First-principles data

| compound | symmetry | case | method | remark | result |
|---|---|---|---|---|---|
| LiCuClBr | Pm | 2 + 2 superlattice | PET-OMat-S (machine-learned potential) | - | volume 22 Å³ per atom |
| InGaO2 | - | sheet, two layers, parallel, O over O | PBE+D3(BJ) | - | lattice constant a 3.250 Å; mean distance to the nearest neighbour 2.038 Å; height between the outermost atoms 11.64 Å; spacing of the two layers' centres 7.405 Å |
| InBN$_2$ | P3m1 | - | PBEsol | - | volume 10 Å³ per atom |
| Hf$_2$SrBaO$_6$ | Fm$\bar{3}$m | - | LDA | doubtful | hole mass (harmonic mean over directions) 1.192 m_e |
| MoS$_2$ | - | 2D form, bilayer, parallel stacking, S over Mo | WC | doubtful | ionization potential 5.5 eV |
| WS$_2$ | P6$_3$/mmc | - | PBE+D3(BJ) | - | elastic constant C44 21.89 GPa; Poisson's ratio (Hill average) 0.200 |
| CrPCl | - | 2D form, bilayer, 180° twist, P on top of Cr | rev-vdW-DF2 | - | lattice constant a 3.465 Å; mean distance to the nearest neighbour 2.353 Å; height between the outermost atoms 8.229 Å; spacing of the two layers' centres 5.617 Å |
| InPd$_2$Ni$_2$Au$_2$Ge | P3m1 | periodic 1/1 multilayer | WC | doubtful | density of states within about 0.4 eV of the Fermi level 0.781 states/eV per atom |